With vdW-DF2, we obtain for CsRbMgI4 (space group I4mm) a bulk modulus of 14 GPa.

Calculations on Co2AgCu (space group R-3m) with EAM (force field) yield a bulk modulus of 141 GPa.

With PBEsol, we obtain for TiFe2Zn20 (space group Fd-3m) a bulk modulus of 116 GPa.

With r2SCAN, we obtain for Be2SnSiSb4 (space group I-4) a bulk modulus of 57 GPa.

Calculations on ZnIn2Se2S2 (space group Cmm2) with PBEsol yield a bulk modulus of 41 GPa.

Calculations on ReCr5 (space group P-1) with r2SCAN yield a bulk modulus of 295 GPa.

With PET-MAD-S 1.6 (machine-learned potential), we obtain for Ag4Zn2TiGeSe8 (space group C2) a bulk modulus of 52 GPa.

With HSE06, we obtain for TiV3In2 (space group Amm2) a bulk modulus of 138 GPa.

With PET-MAD-S 1.6 (machine-learned potential), we obtain for TaTiNb16 (space group C2/m) a bulk modulus of 110 GPa.

With r2SCAN, we obtain for CrPd3Cu3 (space group P63/m) (remark: not the ground state) a bulk modulus of 157 GPa.

Calculations on KAg3ZrSe4 (space group P-43m) with PBEsol yield a bulk modulus of 35 GPa.

With PET-OMat-S+D3(BJ) (machine-learned potential), we obtain for P4SeS5 (space group P1) a bulk modulus of 18 GPa.